DFT results

a tetragonal potassium manganese trichloride(100) slab (space group P4/mbm, No. 127) (t_film = 10.3 Å) was studied in PBEsol (remark: not the ground state), where its surface energy equals 0.19 J/m2.
A sheet of TaCoTe5 (space group Cmcm) (2 layers) was studied in PBEsol, where its density of states within about 0.2 eV of the Fermi level equals 0.594 states/eV per atom.